Simulation summary

| formula | symmetry | functional | result |
|---|---|---|---|
| VIr | Cmmm | r2SCAN meta-GGA | plasma frequency 3.43 eV; root-mean-square Fermi velocity 3.37 ×10⁵ m/s; λ × ρ0 14.9 ×10⁻¹⁶ Ω m²; minimum plasma frequency 2.86 eV; highest plasma frequency ωp in any direction 4.07 eV; resistivity scaling figure of merit ρλ for the best axis 10.3 ×10⁻¹⁶ Ω m² |
| Ba3IrZn2 | Pnma | r2SCAN meta-GGA | plasma frequency 1.69 eV; root-mean-square Fermi velocity 2.17 ×10⁵ m/s; λ × ρ0 41.2 ×10⁻¹⁶ Ω m²; minimum plasma frequency 1.41 eV; highest plasma frequency ωp in any direction 2.11 eV; resistivity scaling figure of merit ρλ for the best axis 29.2 ×10⁻¹⁶ Ω m² |
| Sc4CuS2 | Cmcm, No. 63 | r2SCAN meta-GGA | plasma frequency 2.27 eV; root-mean-square Fermi velocity 2.97 ×10⁵ m/s; λ × ρ0 30.5 ×10⁻¹⁶ Ω m²; minimum plasma frequency 1.70 eV; highest plasma frequency ωp in any direction 3.10 eV; resistivity scaling figure of merit ρλ for the best axis 17.9 ×10⁻¹⁶ Ω m² |
| Ni4PdCu3 | P2/c, No. 13 | r2SCAN meta-GGA | plasma frequency 5.28 eV; root-mean-square Fermi velocity 3.78 ×10⁵ m/s; λ × ρ0 10.3 ×10⁻¹⁶ Ω m²; minimum plasma frequency 5.24 eV; highest plasma frequency ωp in any direction 5.31 eV; resistivity scaling figure of merit ρλ for the best axis 9.86 ×10⁻¹⁶ Ω m² |
| YPdAl3 | P21/m | r2SCAN meta-GGA | plasma frequency 4.50 eV; root-mean-square Fermi velocity 6.30 ×10⁵ m/s; λ × ρ0 15.8 ×10⁻¹⁶ Ω m²; minimum plasma frequency 3.02 eV; highest plasma frequency ωp in any direction 5.98 eV; resistivity scaling figure of merit ρλ for the best axis 9.08 ×10⁻¹⁶ Ω m² |
| Sr2Ni2Ag | Immm | r2SCAN meta-GGA | plasma frequency 3.58 eV; root-mean-square Fermi velocity 4.83 ×10⁵ m/s; λ × ρ0 19.8 ×10⁻¹⁶ Ω m²; minimum plasma frequency 3.12 eV; highest plasma frequency ωp in any direction 4.23 eV; resistivity scaling figure of merit ρλ for the best axis 14.9 ×10⁻¹⁶ Ω m² |
| ZrMn2BC | Cmcm, No. 63 | r2SCAN meta-GGA | plasma frequency 2.43 eV; root-mean-square Fermi velocity 2.41 ×10⁵ m/s; λ × ρ0 21.6 ×10⁻¹⁶ Ω m²; minimum plasma frequency 1.44 eV; highest plasma frequency ωp in any direction 2.91 eV; resistivity scaling figure of merit ρλ for the best axis 16.3 ×10⁻¹⁶ Ω m² |
| LaAg2SnSi | I4mm, No. 107 | r2SCAN meta-GGA | plasma frequency 4.07 eV; root-mean-square Fermi velocity 7.60 ×10⁵ m/s; λ × ρ0 23.4 ×10⁻¹⁶ Ω m²; minimum plasma frequency 3.69 eV; highest plasma frequency ωp in any direction 4.25 eV; resistivity scaling figure of merit ρλ for the best axis 23.2 ×10⁻¹⁶ Ω m² |
| ordered Zr0.8Ti0.2Ru | P4/mmm, No. 123 | r2SCAN meta-GGA | plasma frequency 4.51 eV; root-mean-square Fermi velocity 7.26 ×10⁵ m/s; λ × ρ0 18.0 ×10⁻¹⁶ Ω m²; minimum plasma frequency 4.28 eV; highest plasma frequency ωp in any direction 4.62 eV; resistivity scaling figure of merit ρλ for the best axis 17.3 ×10⁻¹⁶ Ω m² |
| MnFeIr6 | P4/mmm, No. 123 | r2SCAN meta-GGA | plasma frequency 5.22 eV; root-mean-square Fermi velocity 4.07 ×10⁵ m/s; λ × ρ0 8.27 ×10⁻¹⁶ Ω m²; minimum plasma frequency 4.84 eV; highest plasma frequency ωp in any direction 5.40 eV; resistivity scaling figure of merit ρλ for the best axis 7.90 ×10⁻¹⁶ Ω m² |
| Ta5Nb4Au | P4/mmm, No. 123 | r2SCAN meta-GGA | plasma frequency 5.62 eV; root-mean-square Fermi velocity 4.70 ×10⁵ m/s; λ × ρ0 7.75 ×10⁻¹⁶ Ω m²; minimum plasma frequency 4.28 eV; highest plasma frequency ωp in any direction 6.18 eV; resistivity scaling figure of merit ρλ for the best axis 6.37 ×10⁻¹⁶ Ω m² |
| Sr3Pd2Ag3 | Cmcm, No. 63 | r2SCAN meta-GGA | plasma frequency 3.14 eV; root-mean-square Fermi velocity 5.23 ×10⁵ m/s; λ × ρ0 28.3 ×10⁻¹⁶ Ω m²; minimum plasma frequency 2.78 eV; highest plasma frequency ωp in any direction 3.59 eV; resistivity scaling figure of merit ρλ for the best axis 25.3 ×10⁻¹⁶ Ω m² |
| ThNi4Cd | F-43m, No. 216 | r2SCAN meta-GGA | plasma frequency 1.94 eV; root-mean-square Fermi velocity 2.32 ×10⁵ m/s; λ × ρ0 31.7 ×10⁻¹⁶ Ω m² |
| ScRuPdZn | Pmmm | r2SCAN meta-GGA | plasma frequency 4.64 eV; root-mean-square Fermi velocity 5.82 ×10⁵ m/s; λ × ρ0 13.9 ×10⁻¹⁶ Ω m²; minimum plasma frequency 3.82 eV; highest plasma frequency ωp in any direction 5.15 eV; resistivity scaling figure of merit ρλ for the best axis 10.6 ×10⁻¹⁶ Ω m² |
| Y4ScIn | P21/m, No. 11 | r2SCAN meta-GGA | plasma frequency 1.63 eV; root-mean-square Fermi velocity 1.92 ×10⁵ m/s; λ × ρ0 38.4 ×10⁻¹⁶ Ω m²; minimum plasma frequency 1.48 eV; highest plasma frequency ωp in any direction 1.80 eV; resistivity scaling figure of merit ρλ for the best axis 34.1 ×10⁻¹⁶ Ω m² |
| BiNb3Te3 | P63/m | r2SCAN+rVV10 | plasma frequency 1.17 eV; root-mean-square Fermi velocity 1.97 ×10⁵ m/s; λ × ρ0 78.8 ×10⁻¹⁶ Ω m²; minimum plasma frequency 0.92 eV; highest plasma frequency ωp in any direction 1.57 eV; resistivity scaling figure of merit ρλ for the best axis 46.5 ×10⁻¹⁶ Ω m² |